Computed values

[r²SCAN+rVV10] SrCa2Po3 (Immm): conduction-band effective mass = 0.36 m₀
[r2SCAN] germania (Ama2): conduction-band effective mass = 0.50 m₀